Computed values

formula & symmetry & system & functional & remark & result \\
\hline
PdZrMoSe6 & Cm & sheet, 1 layer & MS1 & - & density of states within about 0.2 eV of the Fermi level 0.285 states/eV per atom \\
tetragonal Ir₃Si(101) surface & I4/mcm & film thickness 10.9 Å & DFT-PBEsol & - & density of states within about 0.2 eV of the Fermi level 0.784 states/eV per atom \\
DyAl & - & (110) slab, roughly 10 Å in thickness, outermost Dy sites occupied by Lu & DFT-r2SCAN & - & density of states within about 0.2 eV of the Fermi level 1.051 states/eV per atom; spin polarisation near the Fermi level -59.08 %; largest spin moment on one atom 4.827 μB \\
BaRhTeO₆ & - & (11-20) slab, ≈8-Å-thick layer, indices in the ordered crystal's lattice basis & DFT-r2SCAN & - & density of states within about 0.2 eV of the Fermi level 0.205 states/eV per atom; spin polarisation near the Fermi level -99.90 %; largest spin moment on one atom 0.608 μB \\
tetragonal Ti₄Pd(101) surface & I4/mmm & film thickness 9.1 Å & DFT-r2SCAN & - & density of states within about 0.2 eV of the Fermi level 1.273 states/eV per atom \\
C14 Be₂Re(10-10) surface & - & film thickness 7.5 Å & HISS & - & density of states within about 0.2 eV of the Fermi level 0.343 states/eV per atom \\
tetragonal Sc₄Zn(101) surface & I4/mmm & film thickness 6.4 Å & DFT-HSE06 & - & density of states within about 0.2 eV of the Fermi level 0.738 states/eV per atom \\
TiGe2 & - & (0001) film, about 11 Å thick & DFT-r2SCAN & - & density of states within about 0.2 eV of the Fermi level 0.537 states/eV per atom \\
LaIrAl3 & - & (100) film, about 9 Å thick, with Ga for the outermost Al & DFT-PBEsol & doubtful & density of states within about 0.2 eV of the Fermi level 0.618 states/eV per atom \\
tetragonal LaSb(110) surface & P4/mmm & film thickness 17.5 Å & optB86b-vdW & doubtful & density of states within about 0.2 eV of the Fermi level 0.484 states/eV per atom \\
WCr & P4/nmm & (001) surface, 6.0 Å film & HSE12s & - & density of states within about 0.2 eV of the Fermi level 0.829 states/eV per atom \\
tetragonal YPd₂Sn₂(100) surface & P4/nmm & film thickness 4.4 Å & SG4 & - & density of states within about 0.2 eV of the Fermi level 0.590 states/eV per atom \\
orthorhombic Sr₃Cu₂Ge₃(001) surface & Cmcm & film thickness 7.9 Å & WC & - & density of states within about 0.2 eV of the Fermi level 0.949 states/eV per atom \\
tetragonal LaPdMnGe₂(100) surface & I-4m2 & film thickness 4.2 Å & HISS & - & density of states within about 0.2 eV of the Fermi level 0.299 states/eV per atom; spin polarisation near the Fermi level 59.86 %; largest spin moment on one atom 4.315 μB \\
Ba2PtNi & R3m & (11-20) surface, 6.5 Å film & DFT-r2SCAN & - & density of states within about 0.2 eV of the Fermi level 0.622 states/eV per atom; spin polarisation near the Fermi level -10.38 %; largest spin moment on one atom 0.639 μB \\
orthorhombic Nb₅Ru₆Pd(001) surface & Immm & film thickness 6.4 Å & DFT (LDA) & - & density of states within about 0.2 eV of the Fermi level 1.069 states/eV per atom \\